Computed values

SiHCl3* → SiHCl2* + Cl* on C54-TiSi2(111), Si-terminated, 10.3 Cl nm⁻² precoverage, 1.36 nm² cell by RPBE//rev-vdW-DF2 (remark: the layer has a lower arrangement that the search missed; the surface itself rearranges; counts from the reactant's rearranged layer; the top may be too high, as its layer is in a higher form than the reactant's; may include a further rebuilding of the surface; the clean surface's value is doubtful) -> change in transition-state energy from the clean surface, with both energies relative to the gas 2.30 eV
adsorbed Hf(HBr)NBr2 on Hf/N-terminated HfN(100) by rev-vdW-DF2 -> closest Hf(ads)–N(surf) contact 2.13 angstrom, shortest adsorbate-surface Hf-Hf bond length 2.98 angstrom, closest Br(ads)–Hf(surf) contact 2.83 angstrom, closest N(ads)–Hf(surf) contact 2.01 angstrom, longest Hf-Br bond length in the adsorbate 3.26 angstrom, length of the Br–H bond in the adsorbed state 1.53 angstrom